DFT results

[PBEsol ΔSCF on r²SCAN+rVV10 geometries] F/a-HfO2 at 6.7 F atoms nm⁻², surface Hf atom (bonded to 3 O and 3 F, and to O of the adsorbate; 2.5 Å below the adsorbate-free surface's top heavy atom) beside reacted acetic acid (split into C2H3O2 (on Hf) and H (on O)), at a coverage of 0.84/nm² (remark: its lab check passed, but had no case like this; one small patch, and a learned potential made the glass; the surface is metastable, as it has a lower form; other products may be lower; less sure for a transition metal in a compound): core-level Hf 4f7/2 binding-energy shift (relative to the substrate's own line) = 0.92 eV